Simulation summary

According to PBEsol ΔSCF on r2SCAN+rVV10 geometries, an S atom (in OS; bonded to O, and to Ta of the surface) of reacted SOCl2 (split into OS (on Ta) and 2 × Cl (on Ta)) on bare cubic TaN(100), distorted (coverage 0.65 per nm²) (remark: not checked against measurements; the thin slab distorts; the surface is metastable, as it has a lower form; the slab is probably too thin, so it may be 0.4 eV off; other products may be lower) has a work-function-corrected S 2p3/2 binding-energy shift (φ of the adsorbate-free surface added) relative to S coordinated by O and 2 Cl in the free SOCl₂ molecule of -8.46 eV.